Calculated properties

Crystal & Symmetry & System & Functional & Remark & Result & lab value \\
\hline
InAlP2 & P-4m2 & Ge incorporated on the P sublattice, 25% Ge doping & PBE & - & lattice constant c 6.028 Å; mean distance from the doped site to its 4 nearest neighbours 2.585 Å; change in volume per atom 3.558 % & - \\
GaAs & I-4m2 & under -3% of biaxial strain in the (001) plane & PBEsol & doubtful & lattice constant c 5.873 Å & - \\
Cs2CdS2O6 & R-3m & - & PBEsol & doubtful & lattice constant c 20.89 Å & - \\
rhombohedral BaTiO3 & R3m & N substituting for O, 4.76% N & PBE & - & lattice constant c 7.115 Å; mean distance from the doped site to its nearest neighbour 1.993 Å; change in volume per atom 1.141 % & - \\
Ge3F8 & P21/c & P substituting for Ge (6-fold site), 16.7% P & r²SCAN+rVV10 & doubtful: two programs disagree under rev-vdW-DF2 & lattice constant c 12.66 Å & - \\
Pb3S2Se & P-3m1 & Bi incorporated on the Se sublattice, on 1 of 4 sublattice sites & LDA & doubtful & lattice constant c 10.35 Å; change in volume per atom 0.849 % & - \\
Al4In2Ga2Te3Se5 & Pm & - & r²SCAN+D3(BJ) & doubtful & lattice constant c 16.90 Å & - \\
boron nitride (BN) & P-6m2 & - & r²SCAN+rVV10 & doubtful & lattice constant c 6.507 Å & a = 2.504, c = 6.661 Å (α, hexagonal) \\
InAlSe2 & Cm & - & PBE+D3(BJ) & doubtful & lattice constant c 13.64 Å & - \\
carbon (C) & Fmmm & P substitutional, on 1 of 48 sublattice sites & r²SCAN+rVV10 & doubtful: the cells may differ in a second way, such as a distortion that only some of them made, so their differences needn't come from the stated change & lattice constant c 6.645 Å; change in volume per atom 1.405 % & - \\
PtAuSn4 & R-3m & Bi incorporated on the Sn sublattice (10-fold site), on 1 of 16 sublattice sites & PBE & doubtful & lattice constant c 23.42 Å & - \\
CuPt-ordered GaAlAs2 & R3m & Si incorporated on the Al sublattice, on 1 of 7 sublattice sites & PBEsol & doubtful & lattice constant c 19.67 Å & - \\